crystal; space group; functional; remark; result
Ta4TiC2N3; P3m1, no. 156; PBEsol+DMFT; -; "maximum PM-phase persistent d-shell moment 0.146 Bohr magnetons; largest instantaneous d-shell magnetic moment 1.392 Bohr magnetons; mass enhancement m*/m 1.081"
PdCuS2; Pmna; PBEsol+DMFT; -; "maximum PM-phase persistent d-shell moment 0.032 Bohr magnetons; largest instantaneous d-shell magnetic moment 0.842 Bohr magnetons; mass enhancement m*/m 1.036"
ordered MnFeIn0.5Ga1.5; Fmmm, no. 69; PBEsol+DMFT; not the ground state; "maximum PM-phase persistent d-shell moment 2.781 Bohr magnetons; largest instantaneous d-shell magnetic moment 3.114 Bohr magnetons"
La2Co3AgSi4; C222, no. 21; PBEsol+DMFT; -; "maximum PM-phase persistent d-shell moment 0.620 Bohr magnetons; largest instantaneous d-shell magnetic moment 1.504 Bohr magnetons; mass enhancement m*/m 1.806"